## Mg8Ga [I4/mmm], (001) surface, 8.8 Å film
SOGGA results
remark: doubtful: it includes the strain energy of another functional's geometry
surface energy: 0.86 J/m2

## La2Rh2Au [Cmmm], (110) surface, 3.8 Å film
HSE06 results
remark: doubtful: it includes the strain energy of another functional's geometry
surface energy: 1.01 J/m2

## L10 PtHg, (110) face, 12.6 Å film
WC results
remark: doubtful: it includes the strain energy of another functional's geometry
surface energy: 1.70 J/m2

## Y2SnC [R-3m], (11-20) face, 3.6 Å film
r2SCAN results
surface energy: 1.08 J/m2

## TaCrB4 [P6/mmm], (11-20) surface, 7.6 Å film
r2SCAN results
remark: doubtful: it includes the strain energy of another functional's geometry
surface energy: 3.03 J/m2

## LaSnSe [I4/mmm], (100) surface, 4.2 Å film
HSE06 results
remark: doubtful: it includes the strain energy of another functional's geometry
surface energy: 0.67 J/m2

## VCo3Ni3 [P63/m], (0001) face, 10.0 Å film
PBEsol results
remark: doubtful
surface energy: 2.62 J/m2

## gamma-TeO2 [P212121], (100) surface, 6.4 Å film
HSE06 results
surface energy: 0.46 J/m2

## Ir2InGa [P4/mmm], (110) face, 6.3 Å film
r2SCAN results
surface energy: 1.67 J/m2

## Ag7In6 [R-3m], (10-11) surface, 14.4 Å film
PBEsol results
surface energy: 0.68 J/m2

## YPd2ZnGa2 [P-3m1], (11-20) surface, 4.3 Å film
HSE06 results
remark: doubtful: it includes the strain energy of another functional's geometry
surface energy: 1.21 J/m2

## PdAgZn2 [Fm-3m], (110) face, 10.8 Å film
HSE06 results
remark: doubtful: it includes the strain energy of another functional's geometry
surface energy: 1.01 J/m2

## MnRh2Ga [Fm-3m], (110) face, 10.6 Å film
PBEsol results
surface energy: 2.15 J/m2

## RbK5As2 [P3m1], (11-20) face, 8.7 Å film
r2SCAN results
surface energy: 0.27 J/m2

## HfMo2N3 [P6322], (10-10) face, 4.3 Å film
rMS-RPBEl results
remark: doubtful: it includes the strain energy of another functional's geometry
surface energy: 2.42 J/m2

## UO3 (uranium(VI) oxide) [P212121], (100) face, 7.8 Å film
HSE06 results
surface energy: 0.54 J/m2